Computed values

1. second intermediate in the aqueous cleavage of the Si-P bond of SiH2(OH)-PH2 (a cluster model of phosphorus-doped silicon) by HF with H3O⁺, 3 further explicit waters, etchant at 1 mol/L, its parts already together, associative path; at this point: adduct: ωB97M-V/SMD//B3LYP-D4 Si-P Wiberg bond order (bond to the leaving group) 0.75, intrinsic atomic orbital charge on the central Si 1.15 e, intrinsic atomic orbital charge on the leaving P 0.37 e, Si-F Wiberg bond order (new bond) 0.47